First-principles data

We ran r2SCAN on Ga2AlP3 (space group I-4m2, No. 119) (+3% biaxial (001) strain at constant perpendicular cell length) and found that its calculated bandgap is 1.78 eV.

When Pb6SSe3Te2 (space group C2/m, No. 12) is calculated with PBE0+SOC, the calculated bandgap is 0.78 eV.

We ran r2SCAN on Sr2Au4ZnAgAl4 (space group C2/m, No. 12) (pressurized to 1 GPa) and found that its calculated bandgap is 0.00 eV.

When TaFe2In (space group Fm-3m, No. 225) is calculated with LDA, the calculated bandgap is 0.00 eV.

We ran HISS on Hf4CN (space group I-4m2, No. 119) and found that its calculated bandgap is 0.00 eV.

When AsSb3Se4Te2 (space group R3m, No. 160) is calculated with r2SCAN+rVV10, the calculated bandgap is 0.37 eV.

When L12 Pt3Ag (space group Pm-3m, No. 221) (uniaxial strain ∥ [110]: -1%) is calculated with LAK, the calculated bandgap is 0.00 eV.

When Ca2PdZn3 (space group R-3m, No. 166) is calculated with HSE06, the calculated bandgap is 0.00 eV.

When Ir2Bi2SeS (space group P21) is calculated with DD-r2SCANH, the calculated bandgap is 1.06 eV.

When LaGe2NbO8 (space group I-4m2, No. 119) is calculated with HSE06, the calculated bandgap is 3.97 eV.

As measured, WO3 (P21/c) at ambient pressure has a band gap of 2.75 eV. We ran HSE06 on WO3 (space group Pbcn, No. 60) (pressurized to 12 GPa) and found that its calculated bandgap is 2.99 eV.

When TiNb2 (space group Cmmm) is calculated with HSE06, the calculated bandgap is 0.00 eV.

When LaHg3Al (space group I4mm, No. 107) (same cell size and shape as LaZn3Al) is calculated with HSE06, the calculated bandgap is 0.00 eV.

We ran GW (G0W0 from HSE06) on ordered PbHg2Se1.5S1.5 (space group P1, No. 1) (biaxial ε∥ = +1%, (001) plane) and found that its calculated bandgap is 2.22 eV.

We ran HSE06 on IrSF (space group P3m1, No. 156) and found that its calculated bandgap is 2.23 eV.

When Cu2GeSSe2 (space group Cmc21, No. 36) (biaxial ε∥ = +1.2%, (010) plane) is calculated with HSE06, the calculated bandgap is 1.01 eV.

When Sr3CaSO3 (space group Amm2, No. 38) is calculated with MS-PBEl, the calculated bandgap is 3.16 eV.

We ran r2SCAN+SOC on BaPtAlSn2 (space group Imm2, No. 44) (same cell size and shape as BaPtInSn2) and found that its calculated bandgap is 0.00 eV.

Measurements on unstrained Li2CdSnS4 (Pmn21) find an optical gap of 3.26 eV (diffuse-reflectance spectroscopy). We ran RS-DDH on Li2CdSnS4 (space group I-42m, No. 121) (biaxial ε∥ = -3%, (001) plane) and found that its calculated bandgap is 3.53 eV.

We ran HSEsol on Ba2Zn2SiGa (space group P-6m2, No. 187) and found that its calculated bandgap is 0.00 eV.

We ran HSE06 on WInAl2 (space group I4/mmm, No. 139) and found that its calculated bandgap is 0.00 eV.

When MgHg2Te3 (space group Cmc21, No. 36) is calculated with GW (G0W0 from PBEsol), the calculated bandgap is 0.84 eV.

We ran HSE06 on HgGaCl (space group P3m1) and found that its calculated bandgap is 1.22 eV.

When VWGe (space group P-62m, No. 189) is calculated with HSE03, the calculated bandgap is 0.00 eV.

We ran r2SCAN+SOC on ordered Sr0.5Ca0.5S (space group R-3m, No. 166) and found that its calculated bandgap is 2.81 eV.

When W2SnS3Se3 (space group Cm, No. 8) is calculated with GW (G0W0 from r2SCAN), the calculated bandgap is 0.72 eV.

When Cs2SeCl4Br2 (space group I4/mmm, No. 139) is calculated with LDA (VWN), the calculated bandgap is 2.16 eV.

We ran HSE06 on LuVS4 (space group C2/c, No. 15) (same cell size and shape as LuNbS4) and found that its calculated bandgap is 0.59 eV.

We ran HSE06 on ordered AlAs0.5Sb0.5 (space group P-4m2, No. 115) (uniaxial strain ∥ [110]: -0.5%) and found that its calculated bandgap is 1.34 eV.

When Sc2Se3 (Fddd) is measured, the band gap is 2.13 eV. We ran r2SCAN on Sc2Se3 (space group Pnma, No. 62) and found that its calculated bandgap is 0.22 eV.

We ran revTPSS on Hf2TiS6 (space group P-3m1, No. 164) (biaxial ε∥ = -1%, (0001) plane) and found that its calculated bandgap is 0.47 eV.

We ran HSE06+D3(BJ) on CuAgAl2C2O2Cl8 (space group P1, No. 1) (uniaxial strain ∥ [010]: +1.5%) and found that its calculated bandgap is 5.43 eV.